Crystal & Space group & System & Method & Result \\
\hline
(101) intermetallic Ti2Mo2Ru surface & I4/mmm, no. 139 & terminated by Ti over Mo & r2SCAN & scalar surface stress ½ Tr f (positive if tensile) 2.6 N/m \\
BiScS3 (bismuth scandium sulfide) & P2_1/m, no. 11 & Mg substitutional on Sc (Mg_Sc) & HSE06 & acceptor ionization energy (0/-1) 0.01 eV; (0/-1) level's depth below the conduction band minimum 1.80 eV \\
ordered Hg0.25Cd0.75Se & P-43m, no. 215 & neutral missing Hg atom (v_Hg), Hg-rich chemical potentials & r²SCAN+rVV10 & formation energy 2.58 eV \\
β-indium monoselenide & - & neutral missing In atom (v_In), In-rich chemical potentials & r²SCAN+rVV10 & defect formation energy (no ionic relaxation) 4.00 eV \\